Compound & Space group & Theory & Calculated band gap [eV] \\
\hline
ordered Sc$_{0.6}$Ga$_{0.4}$N & C2/m & HSE06 hybrid DFT & 2.19 \\